Calculated properties

bare (110)-oriented molybdenum surface, surface Mo atom (bonded to H and 10 Mo, and to C of the adsorbate; level with the adsorbate-free surface's top heavy atom) beside intact adsorbed (benzene)(1,3-cyclohexadiene)ruthenium, coverage 0.89 × 10¹⁴ cm⁻²; PBEsol ΔSCF on r²SCAN+rVV10 geometries (remark: its lab check passed, but had no case like this; partly dissociated, with a bond stretched by over 18%); core-level Mo 3d5/2 binding energy (from the Fermi level, calibrated to one measured line): 227.78 eV; core-level Mo 3d5/2 binding-energy shift (relative to the substrate's own line): -0.12 eV